Calculated properties

crystal	symmetry	system	theory	remark	result
Ge3SiC	C2/m	N substituting for C, 1 in 6	DFT (PBEsol)	-	density of states within about 0.4 eV of the Fermi level 0.148 states/eV per atom
ZnNbF6	No. 148	neutral missing Nb atom (V_Nb), 32-atom cell	hybrid DFT (HSE06)	doubtful: the run may have ended in a false, metastable or unconverged electronic or spin state	density of states within about 0.4 eV of the Fermi level 0.567 states/eV per atom
TaNbNi	No. 69	Pd-on-Ni substitution (Pd_Ni), 1 in 12	DFT (PBEsol)	-	density of states within about 0.4 eV of the Fermi level 0.977 states/eV per atom
Co5Pt2Pd	I4/mmm	Au substituting for Co (next to 6 Co, 2 Pd and 4 Pt), 1 in 20	DFT (PBEsol)	-	density of states within about 0.4 eV of the Fermi level 1.132 states/eV per atom; spin polarisation near the Fermi level -61.11 %; net spin moment of the cell 38.84 μB; largest spin moment on one atom 1.877 μB
Ir3Cu4Al3	No. 2	-	DFT (PBEsol)	-	density of states within about 0.4 eV of the Fermi level 0.482 states/eV per atom
FePtNi5	No. 160	-	vdW-DF2	-	density of states within about 0.4 eV of the Fermi level 1.259 states/eV per atom; spin polarisation near the Fermi level -61.18 %; largest spin moment on one atom 2.602 μB
CoPt3Se8	No. 166	Pd-on-Pt substitution (Pd_Pt), 8.33% Pd	BEEF-vdW	-	density of states within about 0.4 eV of the Fermi level 0.404 states/eV per atom
GeSi3C3Sn	No. 1	neutral missing Si atom (V_Si) (site 6 of 6), 32-atom cell	DFT (LDA)	-	density of states within about 0.4 eV of the Fermi level 0.181 states/eV per atom